Computed values

compound  space group  case  functional  remark  distance from the K atom to its nearest neighbour, O (charge -3) [Å]  displacement of the K atom from the lattice site (charge -3) [Å]
HfSiO4  I41/amd  K on Hf's site  HSE06  this charge state isn't settled  2.31  0.00